DFT results

According to r²SCAN, a (100)-cut slab of CuNb2O6 (about 11 Å thick (on the ordered crystal's own axes)) (remark: not the ground state) has an E_vac − E_CBM of 5.20 eV.
At the r²SCAN level, a Ga_Al center (site 2 of 4) in monoclinic Al8Hf3Nb in Cm (1 in 24) shows a ΔE_sub of 0.05 eV.